Q: What does r2SCAN+rVV10 give for LaSe3 [Cmcm]?
A: The mean atomic volume is 25.4 Å³/atom.

Task: estimate the r2SCAN+rVV10 result for MgF2·2H2O [C2/m].
Answer: mean atomic volume 8.0 Å³/atom

Task: estimate the r2SCAN+U result for Mn3OF5 [C2/m].
Answer: mean atomic volume 12.5 Å³/atom

Q: What does r²SCAN give for VNp2Na3Se6 [C2/m]?
A: The mean atomic volume is 25.0 Å³/atom.